PBEsol+DMFT gives LaCoAl5 in P4/mmm a maximum long-time d-shell magnetic moment in the paramagnetic phase of 0.080 μB, a max. instantaneous d moment of 1.347 μB and a quasiparticle mass enhancement 1/Z of 1.096. GGA-PBEsol gives Cs$_{2}$LiScCl$_{6}$ in No. 164 an elastic tensor component C$_{13}$ of 4.10 GPa, an elastic tensor component C$_{33}$ of 41.23 GPa, an elastic tensor component C$_{44}$ of 2.86 GPa, a Voigt-Reuss-Hill Poisson ratio ν$_{VRH}$ of 0.303, a longitudinal wave velocity of the polycrystalline aggregate of 2.722 km s⁻¹ and a polycrystalline shear wave velocity of 1.447 km s⁻¹. rVV10 gives CdAl$_{2}$S$_{4}$ in No. 166 a lowest ω$_{opt}$(Γ) (< 0 if imaginary) of 53.51 1/cm. r²SCAN predicts that ZrAuCuSn in No. 216 has a calculated density of 10.60 g/cm³, a mean nearest-neighbour distance of 2.882 angstrom, a length of lattice vector a of 6.656 angstrom and an avg. NN distance at the Au site (8 neighbors) of 2.882 angstrom. GGA-PBEsol predicts that Ba$_{2}$SnS$_{3}$ in No. 164 has an incompressibility of 51 GPa. HLE17 predicts that CsRbGeCl$_{4}$ in No. 107 has a directional harmonic mean hole mass ⟨1/m$_{h}$*⟩⁻¹ of 0.352 m_0. PET-OMat-S (machine-learned potential) gives NbIrLi in No. 189 an enthalpy of formation of -0.22 eV atom⁻¹. DFT-LDA gives SrCdAsI in No. 166 ((0001) biaxial strain, ε = +2%) (remark: without LO-TO splitting) a highest optical phonon frequency at Γ of 182 1/cm. Stillinger-Weber (force field) gives CdZn$_{3}$S$_{3}$Se in No. 160 an incompressibility of 79 GPa. GGA-PBEsol gives MgSn$_{2}$O$_{3}$ in No. 25 (with the lattice vectors of MgZn$_{2}$O$_{3}$) a mean density of states in a window of roughly ±0.4 eV centred on E$_{F}$ of 0.193 states/eV per atom. HSE predicts that Cs$_{5}$F$_{4}$Br in No. 12 has a lowest ω$_{opt}$(Γ) (< 0 if imaginary) of 31.98 1/cm. GGA-PBEsol predicts that InGa$_{2}$P$_{2}$As in No. 119 (remark: doubtful) has a static dielectric constant ε$_{0}$ of 15.1. HSE predicts that ordered Cd$_{0.5}$Zn$_{0.5}$Sc in No. 123 has a computed E$_{gap}$ of 0.00 eV. GGA-PBEsol gives BaPdTe$_{2}$O$_{6}$ in No. 15 a directional harmonic mean hole mass ⟨1/m$_{h}$*⟩⁻¹ of 1.598 m_0, a polycrystalline shear modulus in the Voigt-Reuss-Hill approximation of 12.61 GPa, an E$_{VRH}$ of 34.33 GPa, a Voigt-Reuss-Hill Poisson ratio ν$_{VRH}$ of 0.361 and a longitudinal wave velocity of the polycrystalline aggregate of 3.236 km s⁻¹. HSE gives Si5C in P3m1 (at 6 GPa) a computed E$_{gap}$ of 0.00 eV. rSCAN gives Pb$_{2}$ZrNbO$_{6}$ in No. 160 a mean density of states in a window of roughly ±0.2 eV centred on E$_{F}$ of 0.419 states/eV per atom. WC predicts that rock-salt ZnSe has a mean density of states in a window of roughly ±0.2 eV centred on E$_{F}$ of 0.365 states/eV per atom and an average v$_{F}$ of 4.796 10⁵ m/s. mBEEF predicts that monoclinic La₃Y₂LuSb₃As₃ in No. 8 has a mean density of states in a window of roughly ±0.4 eV centred on E$_{F}$ of 0.114 states/eV per atom. B3PW91 gives K$_{2}$GeBr$_{4}$ in No. 12 ((001) biaxial strain, ε = +0.5%) a computed direct gap E$_{g}$,dir of 3.784 eV. GGA-PBEsol predicts that MgAsO$_{3}$ in No. 148 (remark: doubtful: two programs disagree under PBEsol) has a static dielectric constant ε$_{0}$ of 123.8. TASK gives ZnThBr$_{6}$ in No. 12 a CBM effective mass of 2.07 m_0. PET-MAD-S 1.6+D3(BJ) (machine-learned potential) predicts that BiInK$_{2}$I$_{6}$ in R-3 has an enthalpy of formation of -1.21 eV atom⁻¹. HSE predicts that TaNb2Hg6In3 in Cmmm (on the lattice of TaNb2Au6In3) has a mean density of states in a window of roughly ±0.4 eV centred on E$_{F}$ of 0.497 states/eV per atom. r²SCAN gives Ti$_{6}$AgAu in No. 200 a cell volume per atom of 16.6 Å³/atom.